Calculated properties

| crystal | case | method | remark | out-of-plane position relative to the sheet center plane [angstrom] |
|---|---|---|---|---|
| one Sr atom on a free-standing 1H-MoTe₂ sheet with an O impurity on one Te site of the upper surface | where it lands from below | r2SCAN+rVV10 | this method missed its lab check | -4.23 |